First-principles data

Na2RhO2F (space group P-3m1) by GGA-PBEsol (remark: without LO-TO splitting) -> ω_max(Γ) 511 1/cm
BaCo2Sb2 (barium cobalt antimonide) (space group I4/mmm) by HSE (remark: doubtful: it relaxed to a cell whose proportions differ from the given one's by over 8%; without LO-TO splitting) -> ω_max(Γ) 198 1/cm